Computed values

[HSE06 hybrid DFT] BaCe₂O₂Te₂ [I4/mmm]: calculated VBM–CBM gap = 1.83 eV
[HSE06 hybrid DFT] CsYb2I5 [Cmcm]: calculated VBM–CBM gap = 3.35 eV
[HSE06 hybrid DFT] Ba₂Cd₂O₁₂TlV₃ [I4₁/acd]: calculated VBM–CBM gap = 3.81 eV
[HSE06 hybrid DFT] AlCuMg₂Te₄ [I-42m]: calculated VBM–CBM gap = 2.54 eV
[HSE06 with spin-orbit coupling] PtSeSn [Pbca]: calculated VBM–CBM gap = 0.55 eV
[HSE06 hybrid DFT] Be₂C₉Si₈ [P3m1]: calculated VBM–CBM gap = 0.27 eV
[HSE06 hybrid DFT] CsN₂V [C2/c]: calculated VBM–CBM gap = 1.84 eV
[HSEsol] InKSb₄ [Pnma]: calculated VBM–CBM gap = 0.70 eV